LAK on r2SCAN geometries run on non-crystalline In-Ga oxide of metal composition In:Ga = 1:2, Ga atom (bonded to 5 O; 3.19 Å from the defect) at interstitial H (charge -1; as a hydroxyl; nearest metals Ga at 2.5 Å, Ga at 2.6 Å, In at 2.7 Å, In at 3.2 Å and Ga at 3.2 Å) (remark: such values missed their lab check; a learned potential made the glass; metals trap two of the electrons, and in HSE06 such forms are almost never as stable as charge +1) finished: C_Q (e²qQ/h) of ⁷¹Ga = 14.5 MHz
PBEsol on r2SCAN geometries run on CoSi2 (Fm-3m), Sc migration by the vacancy mechanism, starting from Sc on Co's site and a vacancy of Co, whose lowest pair has Sc moved to Si's site, rich limits set by the pure elements or spontaneous vacancies, ignoring other compounds (remark: the same calculation in r2SCAN missed its lab check; diffusion in real samples may be far faster) finished: Co-rich activation energy for diffusion via equilibrium vacancies = 3.10 eV, Si-rich activation energy for diffusion via equilibrium vacancies = 1.37 eV
r2SCAN+rVV10 run on non-crystalline LaAlO₃, reaction La-O + HBr → La-Br + H-O of one molecule with one La-O bond, at one representative 2.43 Å La–O bond, attacked La coordinated by 8 O, leaving O by 4 La at 103°, 105° and 110° to that bond (remark: a learned potential made the glass; the molecule falls apart with no barrier; the attacked bond doesn't fully break) finished: calculated product-state energy gap of the cell at the Gamma point = 4.02 eV
HSE06 hybrid DFT run on trigonal lithium metaniobate, Cu-for-Nb substitution finished: nearest-neighbour Cu–O distance, charge state +3 = 1.80 angstrom, off-centre displacement of the Cu atom at charge +3 = 0.82 angstrom, nearest-neighbour Cu–O distance, charge state +1 = 1.87 angstrom, off-centre displacement of the Cu atom at charge +1 = 0.55 angstrom, nearest-neighbour Cu–O distance, charge state -2 = 1.95 angstrom, off-centre displacement of the Cu atom at charge -2 = 0.08 angstrom
RPBE on r2SCAN geometries run on ZrC (Fm-3m), Co migration by the vacancy mechanism, on C's site, paired with a vacancy of C (remark: not checked against measurements) finished: binding energy of the solute–vacancy pair (positive values mean binding) = 0.36 eV
RPBE on r2SCAN+rVV10 geometries run on ferroelectric Pca2_1 Hf₀.₅Zr₀.₅O₂(001) film sandwiched between Mo(110) electrodes under short-circuit conditions, 8 cation planes thick, ordered alloy, bcc Mo strained to fit the film, abrupt single-domain model, polarization counted from cubic fluorite, with 1/2 O added and 1/2 H added for each outermost cation at its top interface (remark: not checked against measurements; such voltages were far off in lab checks, mostly with the wrong sign) finished: internal bias voltage at zero displacement field (top minus bottom electron barrier height) = 0.10 V
HSE06 hybrid DFT run on interstitial H near the interface of amorphous La2O3 on amorphous SiO2, 1.8 Å into the amorphous La2O3 from interface 2, bonded to 1 O at charge +1, bonded to 3 La at charge -1, Fermi level at the VBM of amorphous La2O3, against H2 molecules (remark: one site in one model; not checked against measurements) finished: formation energy for a defect charge of -1 = 2.94 eV
r2SCAN on r2SCAN+rVV10 geometries run on TiN(111) slab capped by a complete layer of NH in place of the next N plane, C atom (in C9H21O3Ti; bonded to 3 H and C; one of 6 alike) of the adsorbed product of the step N-H* + Ti(OiPr)4 → N-Ti(OiPr)3* + iPrOH, coverage 1.08 × 10¹⁴ cm⁻² (remark: an idealized termination; the product may have lower forms) finished: initial-state Bader charge of C (no core hole) = -0.04 e, spread of the C 1s initial-state shifts across like atoms (highest minus lowest) = 0.13 eV
PBEsol on HSE06 geometries run on beta-gallia, complex formed by an In-for-Ga substitution and a Mg-for-Ga substitution, charge +1, spin 1, on the Ga site with 6 O at a mean 2.00 Å and the Ga site with 6 O at a mean 2.00 Å, about C1 symmetry, nucleus: Ga with 4 O at 1.81 to 1.91 Å, 3.65 Å from the atom with the most spin finished: ⁶⁹Ga nuclear quadrupole coupling eQV_zz/h = 24.3 MHz, spin density integrated over the atom's Voronoi cell = -0.003 electrons
RPBE on r2SCAN geometries run on Ni₂Si (dinickel silicide) (Pnma), Pd solute, chemical-potential range limited by precipitation of the pure elements or by vacancies forming spontaneously, without other compounds as competing phases (remark: not checked against measurements; this route is in doubt) finished: equilibrium activation energy for diffusion by the interstitial mechanism, relative to its most stable site (Ni-rich limit) = 3.80 eV, equilibrium activation energy for diffusion by the interstitial mechanism, relative to its most stable site (Si-rich limit) = 4.57 eV
r2SCAN meta-GGA run on amorphous In-Ga-Zn oxide (In:Ga:Zn = 5:1:3), O atom (bonded to 3 In and 1 Ga; 3.42 Å from the defect) at an O vacancy holding one H (charge -1; as H on metal; the missing O was bonded to 2 In and 2 Zn; nearest metals In at 1.6 Å, In at 2.0 Å, Zn at 2.1 Å, Zn at 3.2 Å and Zn at 3.5 Å) (remark: such values missed their lab check; a learned potential made the glass; metals trap two of the electrons, and in HSE06 such forms are almost never as stable as charge +1) finished: ¹⁷O C_Q = -2.76 MHz, η (EFG) = 0.28
r2SCAN meta-GGA run on interstitial O₂ molecule in a-InGaZnO of composition In:Ga:Zn = 2:1:2, charge -2, as a peroxide ion, with O bonded to Zn at 2.04 Å, Ga at 2.09 Å, Ga at 2.22 Å, and O bonded to Zn at 1.95 Å, Zn at 2.06 Å (remark: a learned potential made the glass) finished: r(O–O) = 1.472 angstrom, harmonic frequency of the defect's highest localized mode with the host clamped = 880 cm⁻¹, avg. Bader charge per atom of that O = -0.72 e
r2SCAN molecular dynamics run on β-Si₃N₄(0001) (clean, reconstructed surface), one impact of a neutral 25 eV He atom, 0 K slab, normal-incidence trajectory whose line lies 1.78 Å from N 0.8 Å under the top and 0.46 Å from Si 1.9 Å under the top, taken at the projectile's force maximum (remark: the pseudopotentials make the closest collision's repulsion too low; one trajectory, not a mean) finished: d(projectile–nearest Si) = 0.89 angstrom, depth of the projectile relative to the highest host atom (positive below, negative above) = 1.26 angstrom, projectile kinetic energy = 7.62 eV
RPBE//r2SCAN+rVV10 run on 2×2-reconstructed InN(0001) surface with N adatoms and H coverage, reaction Al(CH3)3(g) + H* → Al(CH3)2* + CH4(g) (exchange with a surface group; the molecule's C atom bonds to the surface group's H atom, and the rest of the molecule stays on the surface) at a surface N adatom, 1.30 nm² supercell (remark: not checked against measurements) finished: adsorption energy before reaction, E(adsorbed) − E(separated) = -0.76 eV, reaction energy from separated reactants to separated products = -0.87 eV, energy of reaction from isolated reactants to adsorbed products, before any product desorbs = -0.78 eV, desorption energy E_des (gaseous product) = -0.09 eV
BEEF-vdW on rev-vdW-DF2 geometries run on (111) face of bare gold, ordered monolayer of the carboxylic acid C12H22O2 (R-COOH → RCOO* + ½ H2, R = undec-10-enyl), 4.58 molecules/nm², 1 per cell (remark: this kind of calculation missed its lab check; such changes were mostly too negative; without the herringbone reconstruction) finished: work function shift ΔΦ on coating = -0.34 eV
LAK on r2SCAN geometries run on non-crystalline In-Ga oxide of metal composition In:Ga = 1:1, O atom (bonded to 3 Ga; 3.38 Å from the defect) at an O vacancy holding one H (charge +1; as H on metal; the missing O was bonded to 1 In and 2 Ga; nearest metals Ga at 1.9 Å, Ga at 1.9 Å, In at 2.4 Å, In at 3.4 Å and Ga at 3.5 Å) (remark: such values missed their lab check; a learned potential made the glass) finished: ¹⁷O C_Q = 4.55 MHz